calcium indate (CaIn2O4) [Fd-3m, #227], Ca interstitial, in the growth that favours it most
functional: r2SCAN with HSE06 band edges
remark: further charges may be stable
formation energy with the Fermi level at midgap: 0.06 eV